First-principles data

[r2SCAN+rVV10] low-cristobalite SiO₂(101) (single-silanol coverage: 4.9 nm⁻²), band of the symmetric Si-C stretch of CH3 bonded to Si (mixed with the symmetric Si-O stretch of O bonded to two Si; one mode per cell) at the reacting site before the step O-SiMe3* + ZrCp(NMe2)3 → O-Zr(C5H5)(NMe2)2* + SiMe3(NMe2) (earlier: SiMe3(NMe2) binds at O-H and loses NMe2 as HNMe2), 1.6 nm² surface cell (remark: less sure, as it couples to atoms that were held): share of the named motion in the band = 72 %